Simulation summary

crystal	system	theory	remark	quadrupole coupling C_Q of ¹⁷O [MHz]
amorphous InGaZnO4	O atom (bonded to 1 In, 1 Ga and 2 Zn; 3.94 Å from the defect) at an O vacancy (charge 0; the missing O was bonded to 1 In, 1 Ga and 1 Zn; nearest metals In at 1.6 Å, Ga at 1.6 Å, Zn at 2.7 Å, Zn at 3.1 Å and Ga at 3.4 Å)	HSE06 on r2SCAN geometries	such values missed their lab check; a learned potential made the glass; the sign means little, as η is near 1	3.66